With r2SCAN+rVV10, we obtain for C₇H₁₁NO₇ (space group P2₁, #4) a ratio of bulk modulus to shear modulus of 2.47, a longitudinal wave velocity of 4.31 km/s, a transverse sound velocity of 2.21 km/s, an average sound velocity of 2.48 km/s, a Debye temperature (ΘD) of 363 K and a minimum lattice thermal conductivity κ_min of 1.2 W/(m K). With DFT-r2SCAN, we obtain for FeCo₃ (space group P4/mmm, #123) (remark: metallic, and in good metals electrons carry most of the heat) a ratio of bulk modulus to shear modulus of 1.86, a longitudinal wave velocity of 6.37 km/s, a transverse sound velocity of 3.56 km/s, an average sound velocity of 3.97 km/s, a Debye temperature (ΘD) of 528 K and a minimum lattice thermal conductivity κ_min of 1.5 W/(m K). With DFT-r2SCAN, we obtain for Y₅MgS₆ (space group C2/m, #12) (remark: metallic, and in good metals electrons carry most of the heat) a ratio of bulk modulus to shear modulus of 1.90, a longitudinal wave velocity of 6.03 km/s, a transverse sound velocity of 3.35 km/s, an average sound velocity of 3.74 km/s, a Debye temperature (ΘD) of 406 K and a minimum lattice thermal conductivity κ_min of 0.94 W/(m K). Calculations on BaLaAgS₃ (space group Cmcm, #63) with r2SCAN+rVV10 yield a ratio of bulk modulus to shear modulus of 2.32, a longitudinal wave velocity of 3.97 km/s, a transverse sound velocity of 2.08 km/s, an average sound velocity of 2.33 km/s, a Debye temperature (ΘD) of 234 K and a minimum lattice thermal conductivity κ_min of 0.52 W/(m K).